First-principles data

compound & symmetry & case & method & remark & conduction-band effective mass [m0] & experimental value \\
\hline
BaPbTi2O6 & Pmm2 & -1% uniaxial strain along [001] & r2SCAN meta-GGA & doubtful & 0.72 & - \\
spinel cadmium indium oxide & - & - & r2SCAN+D4 & - & 0.19 & - \\
C3Si2 & #160 & +1.5% biaxial strain in the (0001) plane & revPBE & - & 0.42 & - \\
ordered Ba0.75Sr0.25Te & #221 & +2% uniaxial strain along [110] & r2SCAN meta-GGA & - & 0.38 & - \\
Li2GaScO4 & #12 & - & DFT (PBEsol) & - & 0.47 & - \\
strontium selenate (SrSeO4) & #216 & on the lattice of BaSeO4 & DFT (PBE) & - & 0.43 & - \\
Ga3AlIn2N6 & #157 & +1.5% uniaxial strain along [1-100] & r2SCAN meta-GGA & - & 0.16 & - \\
HfZrI4Cl4 & P2 & on the lattice of HfZrBr4Cl4 & DFT-LDA & - & 0.96 & - \\
ZrSiC2 & #186 & -2.25% uniaxial strain along [0001], other dimensions held & r2SCAN meta-GGA & - & 0.51 & - \\
ordered AlSe0.75S0.25 & #156 & - & r2SCAN+D4 & - & 0.49 & - \\
β-carborundum & - & +1% biaxial strain in the (001) plane & PBEsol+D3 & - & 0.30 & unstrained SiC (zincblende, F-43m): electron mass = 0.31 m_e \\
Sc3YIn2Ga3N9 & #157 & - & DFT (PBEsol) & - & 0.56 & - \\
ordered Ga1.5Al0.5O3 & #8 & -1.5% uniaxial strain along [001] & DFT (PBEsol) & - & 0.27 & - \\
SrPbSnTiO6 & #82 & - & DFT-LDA & doubtful & 0.66 & - \\
zirconium(IV) oxide (ZrO2) & #137 & +2% uniaxial strain along [110] & DFT (PBEsol) & - & 0.75 & - \\
ordered Sn0.25Ge0.75Se & #6 & +1.5% biaxial strain in the (001) plane & rev-vdW-DF2 & doubtful & 0.39 & - \\